First-principles data

- bare C54-TiSi2(001) versus amorphous HfO2 with 6.7 OH per nm², initial uptake of tetrakis(dimethylamido)hafnium after the inhibitor (dimethylamino)trimethylsilane (100 Pa; a layer with a one-molecule gap in each cell wherever it stays), precursor at 10 Pa: transition-state theory on optB88-vdW//r2SCAN+rVV10 (no better than guessing on published processes) (remark: r2SCAN+rVV10 missed its lab check on sticking probabilities; first steps on ideal surfaces, not a film's selectivity; one patch of a glass that a learned potential made; the slab has a lower form; this approach missed its lab check on selectivity; uptake on HfO2 is rough; uptake on TiSi2(001) is rough) log10 of the uptake rate on TiSi2(001) over that on HfO2 (150 °C) 0.0, log10 of the uptake rate on TiSi2(001) over that on HfO2 (250 °C) 0.1